First-principles data

crystal & symmetry & system & functional & EA [eV] \\
\hline
Zn5S2SeTe2 & I-4m2 & (100) surface, 4.0 Å film & DFT-PBEsol & 3.39 \\